rev-vdW-DF2 predicts that solid Ru(C10H18N2P)2(nbd) (C10H18N2P has SMILES CC(C)(C)c1n[n-]c(C(C)(C)C)p1) (molecular crystal, space group P-1, 2 formula units per primitive cell, an ordered model of a disordered crystal) has a d$_{avg}$(Ru–N) of 2.103 Å, a d$_{avg}$(Ru–C) of 2.139 Å, a closest intermolecular H···H contact of 2.07 Å, a smallest intermolecular P–H separation of 2.80 Å and a smallest intermolecular C–H separation of 2.83 Å.